| Crystal | Space group | Case | Method | Remark | Average electron effective mass [m_0] |
|---|---|---|---|---|---|
| C22H10Cl4N2 | P-1 | at 6 GPa | r2SCAN+rVV10 | - | 0.98 |
| aluminum vanadium tantalum oxide AlVTa2O8 | I-4, tetragonal | - | r2SCAN | doubtful | 3.08 |
| strontium lanthanum silver selenide SrLaAgSe3 | C2/m, monoclinic | - | r2SCAN | - | 0.45 |
| C18H16S2 | P21/c, monoclinic | at 4.5 GPa | TASK | - | 2.39 |
| lead magnesium sulfide PbMgS2 | P3m1, trigonal | - | PBEsol | - | 0.47 |
| C14H8S2 | P21/c, monoclinic | - | r2SCAN+D3(BJ) | doubtful: the cell isn't fully relaxed | 1.84 |
| gadolinium silver sulfide GdAgS2 | I41md, tetragonal | - | LDA+U | - | 0.22 |
| lutetium iodide | P63/m, hexagonal | +3.6% shear strain between [0001] and [11-20] | rev-vdW-DF2 | doubtful: the differences between the cells may be largely numerical noise or rounding | 0.76 |
| Cs2SrSnGeS4 | Cm, monoclinic | - | PBEsol | - | 0.45 |
| rubidium chloride RbCl2 | I4/mmm, tetragonal | -1.5% biaxial strain in the (110) plane | PBEsol | - | 1.23 |
| K2BaMnV2O8 | P-3m1 | +2% biaxial strain in the (11-20) plane | EV93 | doubtful: the result may have an error that comes from the set-up or the analysis | 1.89 |
| sodium yttrium tin oxide NaYSn2O6 | P4/mmm, tetragonal | on the lattice of NaLaSn2O6 | r2SCAN | - | 0.24 |
| YbAsO4 | I41/amd | +1.5% uniaxial strain along [001] | HSE06 | - | 0.42 |
| C6H18Cr2N12 | R-3 | +1.6% uniaxial strain along [1-100], other dimensions held | r2SCAN+rVV10 | - | 3.88 |
| CsCaSbCl6 | P312, trigonal | - | MS2 | - | 1.40 |
| C4Se6 | P21/c, monoclinic | at 1 GPa | r2SCAN+D3(BJ) | doubtful | 1.25 |